First-principles data

According to PBEsol, interstitial carbon at the Σ3 symmetric tilt grain boundary with (112) boundary plane and [1-10] tilt axis in fluorite CoSi2 (solute concentration at the boundary of 1 atom/1.04 nm²) (remark: not checked against measurements; it's nearly two separate defects in one place) has a segregation energy from its most stable form, which pushes one Co off its site into an interstice, in bulk CoSi2 (negative if bound) (most stable site) of -0.59 eV.